Within DFT-PBEsol, the (110) surface of HfRuIrIn [F-43m] is found to have a work function of 4.47 eV. IrSiTe [P21/c] was studied in r2SCANh, where its net spin moment equals 0.00 μB/atom.